DFT results

Ta3TiC2Sn2 [No. 156], (11-20)-oriented surface, 4.8 Å film
functional: r2SCAN
E_surf: 2.05 J m⁻²

In2GaSb3 [No. 12], (001)-oriented surface, 16.8 Å film
functional: HSE06
remark: doubtful: it includes the strain energy of another functional's geometry
E_surf: 0.21 J m⁻²

RbNbCl6 [No. 148], (11-20)-oriented surface, 14.1 Å film
functional: HSE06
E_surf: 0.02 J m⁻²

Ti2NiZn5 [I4/mmm], (100) surface, 5.7 Å film
functional: MACE-MPA-0 (machine-learned potential)
E_surf: 1.38 J m⁻²